{"compound": "SrCaSn", "system": "(110) film, about 11 Å thick, with Pb for the outermost Ca", "method": "TASK", "calculated bandgap energy [eV]": 0.34}
{"compound": "vanadium tin selenide (VSnSe4)", "space_group": "#12", "system": "two-dimensional structure, 1 ML", "method": "HSE06+D3(BJ)", "calculated bandgap energy [eV]": 0.00}
{"compound": "Ti2Sn3S6Se4", "space_group": "C2/m", "system": "sheet, 2 layers", "method": "TM", "calculated bandgap energy [eV]": 0.00}
{"compound": "yttrium ruthenium antimonide (YRuSb2)", "space_group": "#129", "system": "(101) facet, 11.8-Å-thick slab", "method": "HSE12s", "calculated bandgap energy [eV]": 0.00}